DFT results

formula  system  functional  remark  result
clean TiN (100) facet  reaction MoCl5 → MoCl4* + Cl* at a full inhibitor layer of octylphosphonic acid (bound by OctPO3H2 → PC8H18O3* + ½ H2; 5.0 per nm²), less one molecule per cell,, 1.78 nm² cell, gas at 10 Pa  transition-state theory on optB88-vdW//r2SCAN+rVV10  not checked against measurements; a product has no bond to the surface, and might desorb; an unconfirmed saddle; each molecule is taken to wait as the bound ion; with estimated vibrations  log10 of the back-reaction rate constant in s⁻¹ at 400 °C 6.5
bare W(110)  reaction C6H5* + H2O → C6H6 + OH* at a full inhibitor layer of C6H6 (bound by C6H6 → C6H5* + ½ H2; 2.7 per nm²), 1.48 nm² cell, gas at 10 Pa  transition-state theory on optB88-vdW//r2SCAN+rVV10  r2SCAN+rVV10 missed its lab check on layers' densities and losses  log10 of the back-reaction rate constant in s⁻¹ at 250 °C 7.8; Arrhenius activation energy for product desorption into the gas phase at 250 °C 0.85 eV; log10 of the desorption rate constant of the gaseous product in s⁻¹ at 250 °C 9.5; log10 of the reaction probability per surface collision at 250 °C -2.6
clean (111) facet of Cu  reaction C6H5S* + H2O → PhSH + OH* at a full inhibitor layer of benzenethiol (bound by PhSH → C6H5S* + ½ H2; 5.4 per nm²), 1.48 nm² cell, gas at 10 Pa  transition-state theory on rev-vdW-DF2//r2SCAN+rVV10  r2SCAN+rVV10 missed its lab check on layers' densities and losses  log10 of the back-reaction rate constant in s⁻¹ at 250 °C 11.5; log10 of the reaction probability per surface collision at 250 °C -9.9
bare Ru(0001)  reaction C12H28NSi* → CH2* + C11H26NSi* at a full inhibitor layer of (dimethylamino)dimethyl(octyl)silane (bound by SiMe2(nOct)(NMe2) → SiC12H28N* + ½ H2; 1.9 per nm²), 1.57 nm² cell  transition-state theory on r2SCAN+rVV10  this method missed its lab check on layers' densities and losses; some of the layer's molecules broke further as it was packed; the products may lie far above their lowest places; the reference surface relaxed to a lower form; with estimated vibrations  log10 of the back-reaction rate constant in s⁻¹ at 250 °C 10.0
hydroxylated m-HfO2(-111) (2.3 terminal OH/nm², 2.3 bridging OH/nm²)  reaction MoCl5 → MoCl4* + Cl*, 1.31 nm² cell, gas at 10 Pa  transition-state theory on rev-vdW-DF2//r2SCAN+rVV10  this method missed its lab check on sticking probabilities; a higher saddle may lie on the way; an unconfirmed saddle; from a constrained structure, not a true saddle; other bonds change too; the saddle covers only part of the step; the saddle may be that of another motion  log10 of the back-reaction rate constant in s⁻¹ at 250 °C 6.4